DFT-HSE06 gives trigonal SrMgBiI (P-3m1) a calculated direct gap Eg^dir of 1.94 eV and a calculated band-gap energy (incl. SOC) of 1.26 eV.